{"compound": "Ga3Al2N4Sb", "space_group": "No. 8", "system": "(001) in-plane biaxial strain of +3%", "method": "PBEsol", "near-Fermi-level density of states (DOS, window half-width ≈ 0.2 eV) [states/eV per atom]": 0.192, "avg. in-plane stress (+ = tension) [GPa]": 4.673}
{"compound": "Ta3W2Mo3", "space_group": "No. 47", "system": "(001) in-plane biaxial strain of +2%", "method": "r2SCAN", "near-Fermi-level density of states (DOS, window half-width ≈ 0.2 eV) [states/eV per atom]": 0.518, "E(ε) − E(0) [meV/atom]": 18.97, "avg. in-plane stress (+ = tension) [GPa]": 9.027}